HfZrAg₂ [#99] by HSE06 (remark: without LO-TO splitting) -> maximum zone-center phonon frequency (no LO-TO splitting) 199 1/cm
HfZrV₁₀ [#12], +1.6% biaxial strain in the (001) plane, other dimensions held by r²SCAN (remark: without LO-TO splitting) -> maximum zone-center phonon frequency (no LO-TO splitting) 262 1/cm
YAgSn2S4 [P2/m], +2% uniaxial strain along [001], other dimensions held by r²SCAN (remark: without LO-TO splitting) -> maximum zone-center phonon frequency (no LO-TO splitting) 274 1/cm
ScHf₂B₆ [#191] by PET-OMat-S (machine-learned potential) (remark: without LO-TO splitting) -> maximum zone-center phonon frequency (no LO-TO splitting) 793 1/cm